formula & symmetry & theory & field gradient Vzz (K) [×10²¹ V/m²] & field gradient's asymmetry (K) & quadrupole coupling size (K) [MHz] & highest NQR line (K) [MHz] \\
\hline
K$_2$N$_3$ & No. 43 & r2SCAN+rVV10 & -1.38 & 0.66 & 2.00 & 1.07 \\